Task: estimate the DFT (PBE) result for 211 MAX phase Ta2AlC (remark: without LO-TO splitting).
Answer: highest-frequency Γ mode without LO–TO splitting 660 cm-1